Computed values

* InBF4 (Pnma): DD-r2SCANH with spin-orbit coupling calculated band gap Eg 7.20 eV
* Tl2HfO3 (Pnma): DFT (r2SCAN) ρ 9.90 g/cc, cohesive energy 5.40 eV/atom